Simulation summary

With PET-OMat-S (machine-learned potential), we obtain for Ag2Al4MoNb (P-4m2) a bulk modulus of 125 GPa.

With DFT-HSE06, we obtain for In3AlAsSb3 (P3m1) a bulk modulus of 49 GPa.

Calculations on AlC2GaY6 (Fm-3m) with MACE-MPA-0 (machine-learned potential) yield a bulk modulus of 83 GPa.

Calculations on Sc3HfZr2Ni6 (C2/m) with PET-OMat-S (machine-learned potential) yield a bulk modulus of 121 GPa.

With SevenNet-l3i5+D3(BJ) (machine-learned potential), we obtain for ordered CdS0.2Se0.8 (R3m) a bulk modulus of 51 GPa.

With PET-OMat-S (machine-learned potential), we obtain for KLi2AsBr6 (R-3) a bulk modulus of 12 GPa.

With PET-OMat-S (machine-learned potential), we obtain for La4RuIr (Cmmm) a bulk modulus of 54 GPa.

Calculations on AgCuMgSe4Si (I-4) with DFT-PBEsol yield a bulk modulus of 62 GPa.

Calculations on BaF6Ti (Fm-3m) with vdW-DF-cx yield a bulk modulus of 49 GPa.

With DFT-PBEsol, we obtain for AlAs3Ga3Sb (Pm) a bulk modulus of 65 GPa.

Calculations on Al2BiNaO6 (R3) with DFT-PBEsol yield a bulk modulus of 147 GPa.

Calculations on Ca3InPd4 (Im-3m) with DFT-r2SCAN yield a bulk modulus of 76 GPa.

Calculations on AlLa2Sn (Amm2) with MACE-MPA-0 (machine-learned potential) yield a bulk modulus of 48 GPa.

Calculations on AgAlLaY (F-43m) with DFT-HSE06 yield a bulk modulus of 58 GPa.

With MACE-MPA-0 (machine-learned potential), we obtain for Mn2Ta3Ti4V (Amm2) a bulk modulus of 145 GPa.

With MACE-MPA-0 (machine-learned potential), we obtain for Rb5LiO6 (Imm2) a bulk modulus of 22 GPa.

Calculations on Co2NbRh (P4/mmm) with DFT (LDA) yield a bulk modulus of 286 GPa.

With DFT-HSE06, we obtain for GaInTe (P3m1) a bulk modulus of 26 GPa.

Calculations on BCaCu (P-6m2) with PET-OMat-S (machine-learned potential) yield a bulk modulus of 77 GPa.

Calculations on AlGaNa2Se4 (I-4) with PET-OMAD-S (machine-learned potential) yield a bulk modulus of 29 GPa.

With optB88-vdW, we obtain for IrKSe2 (P-3m1) a bulk modulus of 59 GPa.

With PET-OMAD-S (machine-learned potential), we obtain for BaCu2P2Sr (P-3m1) a bulk modulus of 64 GPa.

With DFT-PBEsol, we obtain for B2GeO6Zn (R-3) a bulk modulus of 177 GPa.

Calculations on La2Li3MgPd4 (C222) with PET-MAD-S 1.6 (machine-learned potential) yield a bulk modulus of 59 GPa.